Simulation summary

ordered Sr₀.₅Ca₀.₅ZrO₃ (I-42m) | HSE06 | atomic volume 13 Å^3/atom
CsH4AlO2F4 (C2/c), neutral Al interstitial, 24-atom cell | r2SCAN | net spin magnetization integrated over the cell 1 μ_B
ordered Ta₀.₅Nb₀.₅WSe₄ (P3m1), vanadium substitutional on W (site 2 of 2), 1 of 8 replaced | optPBE-vdW (remark: doubtful: the cells may differ in a second way, such as a distortion that only some of them made, so their differences needn't come from the stated change) | density of states within about 0.4 eV of the Fermi energy 0.472 states/eV per atom
ReB2-type RuB₂, (10-10) surface plane, 10.0 Å thick | PBEsol | γ_surf 2.6 J/m²
Al₂GaPSb₂ (Imm2) | PBEsol | atomic volume 26 Å^3/atom
A15 IrV₃ (Pm-3n), Rh substitutional on Ir, 1 of 8 replaced | PBEsol | energy of substitution 0.7 eV
CrBa₃N₃ (P6₃/m), (0001) surface plane, 8.1 Å thick | PBEsol+DMFT | max. long-lived d moment (PM state) 0.156 μ_B | largest instantaneous d-electron local moment 1.677 μ_B | quasi-particle mass in units of the bare band mass 1.024
Cd4SSe3 (Amm2) | HSE06 | enthalpy of formation -0.7 eV per atom
Sc6Cu2O (P21/c), Fe substituting for Cu, 1 in 8 | PBEsol | theoretical ε(lowest unoccupied) − ε(highest occupied) 0.000 eV
rhombohedral Ni₃Se₂, (0001) surface plane, 19.0 Å thick | PBEsol | vacuum work function 5.2 eV
rock salt ZnO, neutral Zn vacancy, 32-atom host supercell, Zn-rich regime | PET-OMat-S (machine-learned potential) | formation enthalpy 3.5 eV
In₂Pt₃ (P6₃/mmc), Be substitutional on Pt, 1 of 24 replaced | r2SCAN+rVV10 | density of states within about 0.4 eV of the Fermi energy 0.231 states/eV per atom
InPdCa₄ (C2/c), (001) surface plane, 11.2 Å thick | PBEsol | γ_surf 0.7 J/m²
AuPt₅V₄ (P4/mmm), (110) surface plane, 7.6 Å thick | r2SCAN+SOC | density of states within about 0.2 eV of the Fermi energy 1.114 states/eV per atom
Ca2MgAg3Al4 (C222), Pb substituting for Al (site 1 of 3), 1 in 12 | r2SCAN | density of states within about 0.4 eV of the Fermi energy 0.459 states/eV per atom
NaO2Cl (C2/c), (100) surface, 5.8 Å film | HSE06 | ionisation energy 6.2 eV
Al₅NP₄ (I-4), neutral Al vacancy (next to 4 P), 30-atom simulation cell | BLYP+D3 | net spin magnetization integrated over the cell 3 μ_B | maximum local spin moment 0.492 μ_B
AuCuAg₇ (Cm) | PBEsol | density of states within about 0.4 eV of the Fermi energy 0.262 states/eV per atom | Voigt–Reuss–Hill shear modulus 32.13 GPa | VRH Young's modulus 88.91 GPa | highest phonon frequency at q = 0 for the cell used in the calculation 192.0 cm⁻¹ | formation energy referenced to the C2/m phases of Ag₇Cu₂ and Ag₇Au₂ 0.953 meV/atom | ν_VRH 0.384
Al₃B₂As₅ (R3m), neutral B vacancy (site 1 of 2), 70-atom simulation cell | AM05 (remark: doubtful: the cells may differ in a second way, such as a distortion that only some of them made, so their differences needn't come from the stated change) | theoretical largest energy gap near the Fermi level 0.377 eV
AlAg₄Au (Cmmm), (010) surface plane, 12.5 Å thick | r2SCAN | vacuum work function 4.3 eV
SrY4Rh5 (P4/mmm), (110) surface, 9.6 Å film | EV93 | vacuum work function 2.9 eV
Ti3Mo2Ni (P4/mmm), Cr substituting for Mo, 1 in 8 | HSE06 | density of states within about 0.4 eV of the Fermi energy 0.751 states/eV per atom | spin polarisation in the vicinity of the Fermi level -0.19 % | net spin magnetization integrated over the cell 2.392 μ_B | maximum local spin moment 3.307 μ_B
eta-Sn₄Au (Ccce) | MVS | density of states within about 0.2 eV of the Fermi energy 0.350 states/eV per atom
Al₈Cu₂Ni₂PtCo₃ (I4mm) | MACE-MPA-0 (machine-learned potential) | v_t (polycrystal) 3.153 km/s | Debye temperature from elastic wave velocities 453.8 K